Calculated properties

NbCrAlC [P63/mmc, #194], random alloy by DFT (r2SCAN) -> V/N 13.2 Å^3/atom
BaY0.5La1.5PdO5 [P4/mbm], random alloy by DFT (r2SCAN) -> V/N 15.2 Å^3/atom
GeTeSe [P1] by r2SCAN+rVV10 -> V/N 30.1 Å^3/atom
Y1.5Zr4.5FeSb2 [P-62m, #189], random alloy by r2SCAN+rVV10 (remark: The cell didn't keep the structure that is given, since the atoms of one kind of site moved 0.14 Å together, so its values are those of a distorted form) -> V/N 22.6 Å^3/atom
Mn(AsF6)2 [P-1, #2] by r2SCAN+U+rVV10 -> V/N 12.2 Å^3/atom
TixSc1−xAu4 (x = 0.25) [I4/m, #87], random alloy by DFT (r2SCAN) -> V/N 17.5 Å^3/atom
CdxZn1−xSe (x = 0.257) [F-43m, #216], random alloy by r2SCAN+rVV10 -> V/N 23.8 Å^3/atom
SrMoxFe1−xO3 (x = 0.75) [P4/mmm, #123], random alloy by r2SCAN+U -> V/N 12.6 Å^3/atom
intermetallic Ba3Sr2Au4Zn2 [P-3m1, #164] by r2SCAN+rVV10 -> V/N 32.5 Å^3/atom
CsAgI2Br6 [P1, #1] by r2SCAN+rVV10 -> V/N 36.6 Å^3/atom
copper manganese chloride CuMnCl4 [P2/m, #10] by r2SCAN+U+rVV10 -> V/N 21.6 Å^3/atom
bismuth nickel cobalt oxide Bi2NiCoO6 [P21/c, #14] by DFT (r2SCAN) -> V/N 11.2 Å^3/atom